Computed values

compound; symmetry; functional; result
InSi4S; R-3m; HSE06; calculated band gap 1.43 eV
Sn₃Mg₂O₈; #166; r2SCAN; energy of formation -2.12 eV per atom